Calculations on the gallium aluminum selenide GaAlSe3 (Cm, monoclinic) with GGA-PBE (remark: doubtful: it includes the strain energy of another functional's geometry) yield a formation energy from the elements of -0.6 eV/atom. Calculations on InGaSc2Al4O12 (P-1) with GGA-PBE yield a formation energy from the elements of -2.6 eV/atom. With MACE-MPA-0 (machine-learned potential), we obtain for Ag2CuSn intermetallic (P21/m, monoclinic) a formation energy from the elements of 0.0 eV/atom. Calculations on In3AlGa2S3Se3 (Cm) with r2SCAN+D3(BJ)-ATM (remark: doubtful: it includes the strain energy of another functional's geometry) yield a formation energy from the elements of -0.7 eV/atom. With PBEsol+D3(BJ), we obtain for ordered In0.6Al0.4P0.8As0.2 (R3m, rhombohedral) (remark: doubtful: it includes the strain energy of another functional's geometry) a formation energy from the elements of -0.3 eV/atom. With MS2, we obtain for Sr4Nb2TiPbO12 (P4/mmm, tetragonal) (remark: doubtful: it includes the strain energy of another functional's geometry) a formation energy from the elements of -2.8 eV/atom. With PET-OMat-S (machine-learned potential), we obtain for galena (PbS) (Fm-3m) a formation energy from the elements of -0.6 eV/atom. Measurements on it find a formation enthalpy of -98.6 kJ/mol (298 K). Calculations on Au2AgSn intermetallic (P-6m2, hexagonal) with MACE-MPA-0 (machine-learned potential) yield a formation energy from the elements of 0.0 eV/atom. Calculations on GaAlNP (P3m1, trigonal) with DFT-LDA (remark: doubtful: it includes the strain energy of another functional's geometry) yield a formation energy from the elements of -0.5 eV/atom. Calculations on zincite (ZnO) with GGA-PBE (remark: doubtful: it includes the strain energy of another functional's geometry) yield a formation energy from the elements of -1.4 eV/atom. When it is measured, the formation enthalpy is -348.28 kJ/mol (zincite, 298 K). Calculations on a freestanding sheet of zirconium titanium selenide Zr2TiSe6 (C2/m, monoclinic) (1 layer) with DFT-LDA (remark: doubtful: it includes the strain energy of another functional's geometry) yield a formation energy from the elements of -1.2 eV/atom. With PBE+D3, we obtain for ordered In0.75Ga0.25Se0.25S0.75 (Pm, monoclinic) (remark: doubtful: it includes the strain energy of another functional's geometry) a formation energy from the elements of -0.6 eV/atom. With GGA-PBEsol, we obtain for PbZnS2 (Cm) a formation energy from the elements of -0.5 eV/atom. Calculations on cubic Mo4GaSe8 with DFT-LDA (remark: doubtful: it includes the strain energy of another functional's geometry) yield a formation energy from the elements of -0.6 eV/atom. Calculations on a sheet of BiSbTe3 (P2/m) (1 layer) with PBE+D3(BJ) yield a formation energy from the elements of -0.1 eV/atom. Calculations on LaYO3 (P3m1) with r2SCAN meta-GGA (remark: doubtful: it includes the strain energy of another functional's geometry) yield a formation energy from the elements of -3.8 eV/atom. With DFT-LDA, we obtain for PtPdGeSi (Pmn21, orthorhombic) (remark: doubtful: it includes the strain energy of another functional's geometry) a formation energy from the elements of -0.6 eV/atom. Calculations on ordered MoSe1.75S0.25 (R3m, rhombohedral) with rev-vdW-DF2 (remark: doubtful: it includes the strain energy of another functional's geometry) yield a formation energy from the elements of -0.7 eV/atom. With DFT-LDA, we obtain for a sheet of Si3H (P-3m1) (1 layer) a formation energy from the elements of 0.0 eV/atom. Calculations on a freestanding sheet of alpha-SnO (P4/nmm, tetragonal) (1 layer) with r2SCAN+rVV10 yield a formation energy from the elements of -1.3 eV/atom. With PET-MAD-S 1.6+D3(BJ) (machine-learned potential), we obtain for Sb2SeSI2 (Pmc21, orthorhombic) a formation energy from the elements of -0.5 eV/atom. With DFT-LDA, we obtain for In5GaSe5S (Cm, monoclinic) (remark: doubtful: it includes the strain energy of another functional's geometry) a formation energy from the elements of -0.5 eV/atom. With GGA-PBE, we obtain for the vanadium manganese aluminum carbide VMnAlC (P-6m2, hexagonal) a formation energy from the elements of -0.4 eV/atom. With DFT-LDA, we obtain for a freestanding sheet of NbWS2Se2 (Cm, monoclinic) (1 layer) (remark: doubtful: it includes the strain energy of another functional's geometry) a formation energy from the elements of -0.9 eV/atom.